| Formula | Symmetry | Case | Theory | Remark | Surface energy [J/m²] |
|---|---|---|---|---|---|
| BaPdO2 | Cmcm | (100) surface | r2SCAN meta-GGA | - | 0.6 |
| Ag2Zn3SiO6 | P31m | (2-1-12) surface | r2SCAN meta-GGA | may be polar | 0.9 |
| Cd₂₉In₂Se₂₄S₈ | #111 | (201) face | r2SCAN+rVV10 | perhaps lowered by a distortion | 0.7 |
| BaCa2Zn3Te2O12 | I41/acd | (112) surface | r2SCAN meta-GGA | may be polar | 1.2 |
| (SF₆)(F₂) | #15 | (113̄) face | r2SCAN meta-GGA | - | 0.0 |
| ScNbN | #129 | (112) face | r2SCAN meta-GGA | - | 1.9 |
| Cs₃SbSe₃ | #198 | (111) face | r2SCAN+rVV10 | - | 0.3 |
| PtSbI | #2 | (1̄11) face | r2SCAN+rVV10 | - | 0.4 |